{"formula": "hexagonal Mg-Zn compound Mg4Zn3(10-11) slab", "sg": "P63/m, #176", "case": "7.7 Å thick film", "xc": "DFT (PBEsol)", "density of states within about 0.2 eV of the Fermi level [states/eV per atom]": 0.365}
{"formula": "cubic Ru2GeSi", "sg": "Fm-3m, #225", "xc": "DFT (PBEsol)", "density of states within about 0.2 eV of the Fermi level [states/eV per atom]": 0.176, "mean Fermi velocity [10⁵ m/s]": 8.568, "shear modulus (Hill average) [GPa]": 102.0, "Young's modulus (Hill average) [GPa]": 270.2, "elastic constant C11 [GPa]": 485.1, "elastic constant C12 [GPa]": 143.2}
{"formula": "tetragonal Mo3Ge2Si4(001) slab", "sg": "I4/mmm, #139", "case": "11.9 Å thick film", "xc": "DFT (PBEsol)", "density of states within about 0.2 eV of the Fermi level [states/eV per atom]": 0.521}
{"formula": "CoPd4Ni3", "sg": "P3m1", "xc": "r2SCAN meta-GGA", "density of states within about 0.2 eV of the Fermi level [states/eV per atom]": 1.184, "spin polarisation near the Fermi level [%]": -58.53, "shear modulus (Hill average) [GPa]": 62.73, "Young's modulus (Hill average) [GPa]": 169.2, "elastic constant C11 [GPa]": 288.0, "elastic constant C12 [GPa]": 148.4}
{"formula": "Co-Pt-Ni-Al compound Co2PtNi3Al6", "case": "thin (100)-oriented layer, t_film ≈ 12 Å, surface ∥ parent {102}_tet, Ru replacing the outermost Co", "xc": "DFT (PBEsol)", "density of states within about 0.2 eV of the Fermi level [states/eV per atom]": 0.547, "spin polarisation near the Fermi level [%]": 2.42, "largest spin moment on one atom [μB]": 0.487}
{"formula": "tetragonal strontium chromium nickel phosphide (SrCrNiP2)", "sg": "I-4m2, #119", "xc": "HSE06 hybrid DFT", "density of states within about 0.2 eV of the Fermi level [states/eV per atom]": 0.380}
{"formula": "TiTa2Si2", "sg": "P4/mbm", "xc": "HSE06 hybrid DFT", "density of states within about 0.2 eV of the Fermi level [states/eV per atom]": 0.194}
{"formula": "rhombohedral lanthanum yttrium selenide (LaY4Se5)", "sg": "R-3m, #166", "xc": "TM", "density of states within about 0.2 eV of the Fermi level [states/eV per atom]": 0.528}
{"formula": "Pd2AuSn4", "sg": "R-3m", "case": "(10-11) surface, 7.5 Å film", "xc": "DFT (PBEsol)", "density of states within about 0.2 eV of the Fermi level [states/eV per atom]": 0.382}
{"formula": "PdNi2InSb", "sg": "P3m1", "case": "(11-20) surface, 6.3 Å film", "xc": "r²SCAN+rVV10", "density of states within about 0.2 eV of the Fermi level [states/eV per atom]": 0.636}
{"formula": "tetragonal Mg-Ag-Cu compound MgAg2Cu", "sg": "I4/mmm, #139", "xc": "DFT-LDA", "density of states within about 0.2 eV of the Fermi level [states/eV per atom]": 0.291, "mean Fermi velocity [10⁵ m/s]": 12.30}
{"formula": "tetragonal W-Al compound W2Al5(100) slab", "sg": "P4/mbm, #127", "case": "18.2 Å thick film", "xc": "r²SCAN+D3(BJ)-ATM", "density of states within about 0.2 eV of the Fermi level [states/eV per atom]": 0.429}
{"formula": "WReO6", "sg": "Amm2", "xc": "r²SCAN+rVV10", "density of states within about 0.2 eV of the Fermi level [states/eV per atom]": 0.253}
{"formula": "monoclinic Nb-Al compound Nb2Al3(100) slab", "sg": "C2/m, #12", "case": "10.4 Å thick film", "xc": "r2SCAN meta-GGA", "density of states within about 0.2 eV of the Fermi level [states/eV per atom]": 0.465}
{"formula": "Mg-Zn-Al compound Mg2Zn3Al2", "case": "thin (010)-oriented layer, slab thickness of about 10 Å, indexed in the ordered cell, Mg atoms nearest the surface replaced with Cd", "xc": "BEEF-vdW", "density of states within about 0.2 eV of the Fermi level [states/eV per atom]": 0.428}
{"formula": "Ba-Pd-Sn compound BaPdSn3", "case": "thin (100)-oriented layer, ~10 Å thick, outermost Pd replaced by Pt", "xc": "DFT-LDA", "remark": "doubtful", "density of states within about 0.2 eV of the Fermi level [states/eV per atom]": 0.479}